{"compound": "BiSbSeTe2", "system": "sheet, +0.8% uniaxial strain in its plane, at right angles to a shortest lattice vector", "method": "DFT (PBE)", "remark": "doubtful: the k-points may have missed a band edge, or a crossing of bands", "calculated band-gap energy [eV]": 0.70}
{"compound": "AgNO₂", "space_group": "Imm2", "system": "ε = +2.4% along [100], all other strain components zero", "method": "GW (G0W0@PBE)", "calculated band-gap energy [eV]": 3.19}
{"compound": "AgCuPdSn", "space_group": "Pmm2", "method": "r2SCAN meta-GGA", "calculated band-gap energy [eV]": 0.00}
{"compound": "FeSb₂O₄", "space_group": "P4₂/mbc", "method": "DFT-LDA", "calculated band-gap energy [eV]": 0.00}